compound, system, method, remark, NQCC C_Q for ¹⁷O [MHz]
amorphous In-Ga-O with In:Ga = 1:1, "O atom (bonded to 1 In and 2 Ga at 1.83 to 2.08 Å), defect-free, quenched sample 6", r2SCAN with semicore states, such values missed their lab check; a learned potential made the glass, 5.54
amorphous InGaZnO4, "O atom (bonded to 1 Ga and 3 Zn; 3.81 Å from the defect) at interstitial H (charge +1; as a hydroxyl; nearest metals In at 2.5 Å, Zn at 2.5 Å, Zn at 2.5 Å, Ga at 2.8 Å and Zn at 3.1 Å)", LAK on r2SCAN geometries, such values missed their lab check; a learned potential made the glass, -1.29